With r2SCAN+rVV10, we obtain for the reaction Si-O + H2S → Si-SH + H-O of one molecule with one Si-O bond in organosilicate glass (SiCOH) with CH3/Si = 2/3 (Si27C18O45H54 model) (at the product geometry following scission of a representative 1.62 Å bond in a 150° Si–O–Si linkage, attacked Si originally attached to 3 O and 1 C, leaving-group O to 2 Si) (remark: the glass is a bond-switching model) a Bader charge of the attacked Si of 3.01 e, a Bader charge of the leaving O of -1.46 e, a Bader charge of the molecule's S of -0.70 e and a Bader charge of the transferred H of 0.64 e.

Calculations on the reaction Si-O + HF → Si-F + H-O of one molecule with one Si-O bond in phosphosilicate glass with one P to eight Si (modelled as Si32P4O74) (at one 1.62 Å bond picked as typical, with the attacked Si bonded to 4 O, and the leaving O to 2 Si at an angle of 148° to the bond, with the molecule beside it, before it reacts) with r2SCAN+rVV10 (remark: the glass is a bond-switching model) yield a Bader charge of the attacked Si of 3.28 e, a Bader charge of the leaving O of -1.64 e, a Bader charge of the molecule's F of -0.80 e and a Bader charge of the transferred H of 0.76 e.

Calculations on the reaction Si-CH3 + HF → Si-F + CH4 of one molecule with one Si-CH3 bond in hydrogenated amorphous silicon carbide (SiC:H) with 42% H (modelled as Si40C44H60) (at one 1.89 Å bond picked for a low product, with the attacked Si bonded to 4 C, and the leaving C to 3 H and 1 Si at angles of 104°, 109° and 122° to the bond, in the product) with r2SCAN+rVV10 (remark: the glass is a bond-switching model) yield a Bader charge of the attacked Si of 2.94 e and a Bader charge of the molecule's F of -0.87 e.

With r2SCAN+rVV10, we obtain for the reaction Si-O + H2O → Si-OH + H-O of one molecule with one Si-O bond in non-crystalline SiO2 (bare site, one Si–O bond (1.61 Å, Si–O–Si angle 132°) chosen for a low-lying TS, with 4 O around the Si to be attacked and 2 Si around the leaving O) (remark: a learned potential made the glass) a Bader charge of the attacked Si of 3.25 e and a Bader charge of the leaving O of -1.63 e.

With r2SCAN+rVV10, we obtain for the reaction Si-O + NH3 → Si-NH2 + H-O of one molecule with one Si-O bond in amorphous SiO2 with one OH group to six Si (modelled as Si36O75H6) (at one 1.62 Å bond picked for a low product, with the attacked Si bonded to 4 O, and the leaving O to 2 Si at an angle of 152° to the bond, with the molecule beside it, before it reacts) (remark: the glass is a bond-switching model) a Bader charge of the attacked Si of 3.27 e, a Bader charge of the leaving O of -1.64 e, a Bader charge of the molecule's N of -1.20 e and a Bader charge of the transferred H of 0.44 e.

Calculations on the reaction Si-N + H2 → Si-H + H-N of one molecule with one Si-N bond in a-SiN:H ([H] = 20 at.%, cell composition Si44N62H26) (in the absence of the molecule, at one typical unreacted 1.71 Å bond, where the Si to be attacked has 4 N ligands and the leaving N binds 3 Si at 111° and 131° to that bond) with r2SCAN+rVV10 (remark: the glass is a bond-switching model) yield a Bader charge of the attacked Si of 3.09 e and a Bader charge of the leaving N of -2.32 e.

Calculations on the reaction Si-C + HCl → Si-Cl + H-C of one molecule with one Si-C bond in carbon-bridged OSG (SiCOH) with bridging CH2:O = 1:3 (model Si32C16O48H32) (after the molecule has cleaved one typical 1.84 Å bond between the attacked Si center with 3 O and 1 C ligands and a leaving C connected to 2 H and 2 Si at 105, 106 and 132 degrees to that bond) with r2SCAN+rVV10 (remark: the glass is a bond-switching model) yield a Bader charge of the attacked Si of 3.20 e, a Bader charge of the leaving C of -0.72 e, a Bader charge of the molecule's Cl of -0.77 e and a Bader charge of the transferred H of 0.01 e.

Calculations on the reaction Si-N + H2 → Si-H + H-N of one molecule with one Si-N bond in a-SiCN:H with 39 at.% H (modeled as Si36N22C28H54) (at one 1.73 Å bond picked as typical, with the attacked Si bonded to 2 N and 2 C, and the leaving N to 1 H and 2 Si at angles of 121° and 123° to the bond, in the product) with r2SCAN+rVV10 (remark: the glass is a bond-switching model) yield a Bader charge of the attacked Si of 2.83 e, a Bader charge of the leaving N of -1.64 e, a Bader charge of the molecule's attacking H of -0.67 e and a Bader charge of the transferred H of 0.44 e.

With r2SCAN+rVV10, we obtain for the reaction Si-H + HF → Si-F + H2 of one molecule with one Si-H bond in hydrogenated amorphous silicon carbonitride (SiCN:H) with 21% H (modelled as Si46N32C26H28) (at one 1.49 Å bond picked as typical, with the attacked Si bonded to H at 1.49, N at 1.81, C at 1.94 and C at 2.13 Å, and the leaving H to 1 Si, with the molecule beside it, before it reacts) (remark: the glass is a bond-switching model) a Bader charge of the attacked Si of 2.64 e, a Bader charge of the leaving H of -0.67 e, a Bader charge of the molecule's F of -0.79 e and a Bader charge of the transferred H of 0.62 e.

With r2SCAN+rVV10, we obtain for the reaction Si-N + NH3 → Si-NH2 + H-N of one molecule with one Si-N bond in non-crystalline Hf2Si2O5N2 (at one 1.7 Å bond picked as typical, with the attacked Si bonded to 2 O and 2 N, and the leaving N to 3 Si at angles of 122° and 123° to the bond, in the product) (remark: a learned potential made the glass; other bonds change too; the attacked bond doesn't fully break) a Bader charge of the attacked Si of 3.14 e, a Bader charge of the leaving N of -2.04 e, a Bader charge of the molecule's N of -1.54 e and a Bader charge of the transferred H of 0.48 e.

Calculations on the reaction Si-O + NH3 → Si-NH2 + H-O of one molecule with one Si-O bond in amorphous Si2N2O (at one 1.63 Å bond picked for a low transition state, with the attacked Si bonded to 3 O and 1 N, and the leaving O to 2 Si at an angle of 120° to the bond, in the product) with r2SCAN+rVV10 (remark: a learned potential made the glass; the attacked bond doesn't fully break) yield a Bader charge of the attacked Si of 3.19 e, a Bader charge of the leaving O of -1.57 e, a Bader charge of the molecule's N of -1.61 e and a Bader charge of the transferred H of 0.68 e.

Calculations on the reaction Si-O + NH3 → Si-NH2 + H-O of one molecule with one Si-O bond in amorphous SiOCN containing 11 atomic percent hydrogen (modeled as Si40O40N18C10H14) (at one 1.63 Å bond picked as typical, with the attacked Si bonded to 1 O, 2 N and 1 C, and the leaving O to 2 Si at an angle of 114° to the bond, at the transition state) with r2SCAN+rVV10 (remark: the glass is a bond-switching model) yield a Bader charge of the attacked Si of 3.00 e, a Bader charge of the leaving O of -1.51 e, a Bader charge of the molecule's N of -1.53 e and a Bader charge of the transferred H of 0.60 e.

Calculations on the reaction Si-O + HCl → Si-Cl + H-O of one molecule with one Si-O bond in amorphous fluorinated silicon oxide (SiOF) with 7 at.% fluorine (simulation cell Si36F8O68) (at the product geometry following scission of a representative 1.6 Å bond in a 136° Si–O–Si linkage, attacked Si originally attached to 3 O and 1 F, leaving-group O to 2 Si) with r2SCAN+rVV10 (remark: the glass is a bond-switching model) yield a Bader charge of the attacked Si of 3.20 e, a Bader charge of the leaving O of -1.48 e, a Bader charge of the molecule's Cl of -0.74 e and a Bader charge of the transferred H of 0.67 e.

With r2SCAN+rVV10, we obtain for the reaction Si-O + NH3 → Si-NH2 + H-O of one molecule with one Si-O bond in non-crystalline Al2SiO5 (at the transition state for a representative 1.57 Å Si–O bond, attacked Si coordinated by 4 O, leaving O by 1 Si and 1 Al at 162° to the bond) (remark: a learned potential made the glass; other bonds change too; the attacked bond doesn't fully break) a Bader charge of the attacked Si of 3.20 e, a Bader charge of the leaving O of -1.52 e, a Bader charge of the molecule's N of -1.54 e and a Bader charge of the transferred H of 0.60 e.

Calculations on the reaction Si-C + H2O → Si-OH + H-C of one molecule with one Si-C bond in silicon oxycarbide (amorphous, 9 at% C, 0 at% H, model formula Si42C10O64) (at one 1.98 Å bond picked for a low product, with the attacked Si bonded to 3 O and 1 C, and the leaving C to 4 Si at angles of 108°, 108° and 120° to the bond, in the product) with r2SCAN+rVV10 (remark: the glass is a bond-switching model) yield a Bader charge of the attacked Si of 3.25 e, a Bader charge of the leaving C of -2.18 e, a Bader charge of the molecule's O of -1.46 e and a Bader charge of the transferred H of 0.08 e.

Calculations on the reaction Si-O + H2 → Si-H + H-O of one molecule with one Si-O bond in amorphous organosilicate dielectric (SiCOH) containing one -CH3 group per silicon atom (simulated as Si22C22O33H66) (one 1.64 Å bond in a 137° Si–O–Si bridge, selected for low TS energy, attack at the Si center bearing 2 O and 2 C, leaving O shared by 2 Si, evaluated with the still intact molecule next to the bond) with r2SCAN+rVV10 (remark: the glass is a bond-switching model) yield a Bader charge of the attacked Si of 3.04 e, a Bader charge of the leaving O of -1.64 e, a Bader charge of the molecule's attacking H of -0.02 e and a Bader charge of the transferred H of 0.02 e.

With r2SCAN+rVV10, we obtain for the reaction Si-N + H2O → Si-OH + H-N of one molecule with one Si-N bond in amorphous Si4O5N2 (at one 1.73 Å bond picked as typical, with the attacked Si bonded to 2 O and 2 N, and the leaving N to 3 Si at angles of 107° and 129° to the bond, in the product) (remark: a learned potential made the glass; the attacked bond doesn't fully break) a Bader charge of the attacked Si of 3.20 e, a Bader charge of the leaving N of -2.05 e, a Bader charge of the molecule's O of -1.43 e and a Bader charge of the transferred H of 0.49 e.

Calculations on the reaction Si-N + H2S → Si-SH + H-N of one molecule with one Si-N bond in non-crystalline Si3N4 (at one 1.78 Å bond picked for a low transition state, with the attacked Si bonded to 4 N, and the leaving N to 3 Si at angles of 116° and 125° to the bond, before the molecule comes) with r2SCAN+rVV10 (remark: a learned potential made the glass) yield a Bader charge of the attacked Si of 3.06 e and a Bader charge of the leaving N of -2.30 e.

Calculations on the reaction Si-N + HF → Si-F + H-N of one molecule with one Si-N bond in SiN:H (Si-rich, amorphous, H content 13 at.%, model Si52N56H16) (at one 1.79 Å bond picked for a low product, with the attacked Si bonded to 3 N and 1 Si, and the leaving N to 3 Si at angles of 111° and 128° to the bond, before the molecule comes) with r2SCAN+rVV10 (remark: the glass is a bond-switching model) yield a Bader charge of the attacked Si of 1.93 e and a Bader charge of the leaving N of -2.28 e.

Calculations on the reaction Si-O + NH3 → Si-NH2 + H-O of one molecule with one Si-O bond in non-crystalline MgSiO3 (at one 1.65 Å bond picked for a low transition state, with the attacked Si bonded to 4 O, and the leaving O to 1 Si and 2 Mg at angles of 93° and 113° to the bond, in the product) with r2SCAN+rVV10 (remark: a learned potential made the glass; other bonds change too) yield a Bader charge of the attacked Si of 3.19 e, a Bader charge of the leaving O of -1.40 e, a Bader charge of the molecule's N of -1.70 e and a Bader charge of the transferred H of 0.59 e.